## CH4 adsorbed on a free monolayer of MoS2, with one top S in 16 missing, coverage 0.72 per nm², intact
r²SCAN+rVV10 results
d_min(H_ads···S_surf), nonbonded: 3.06 Å
maximum adsorption-induced C–H bond length change: 0.002 Å